Computed values

compound; symmetry; theory; ΔE_f [eV per atom]
Al2As4In3Sb; R3m; hybrid DFT (HSE06); -0.38